TlCuCoCl4 (I-4) by r2SCAN+U+rVV10 => Nv at room temperature 2e+20 per cm³, E(VB) − E(VB−1) in the spin channel of the valence-band maximum 0.17 eV, energy offset to the valence-band maximum of the other spin channel 0.10 eV
cubic ScIrCuSn (F-43m, cubic) by r2SCAN meta-GGA => intraband plasma frequency 4.96 eV, rms Fermi velocity ⟨v_F²⟩^(1/2) 5.72 ×10⁵ m/s, ρ0 × λ 11.8 ×10⁻¹⁶ Ω m²
orthorhombic SrCa2PdO5 (Immm, orthorhombic) by r2SCAN meta-GGA => 11 component of the elastic stiffness tensor in Voigt notation 326 GPa, 12 component of the elastic stiffness tensor in Voigt notation 30.7 GPa, 13 component of the elastic stiffness tensor in Voigt notation 55.0 GPa, 22 component of the elastic stiffness tensor in Voigt notation 233 GPa, 23 component of the elastic stiffness tensor in Voigt notation 82.6 GPa, 33 component of the elastic stiffness tensor in Voigt notation 265 GPa
triclinic C14H14N4 (P-1, triclinic) by r2SCAN + SOC => valence-band spin splitting Δv 0.00 meV, valence-band spin-splitting constant 0.00 eV Å, spin splitting of the conduction band 0.00 meV, conduction band spin splitting parameter αc 0.00 eV Å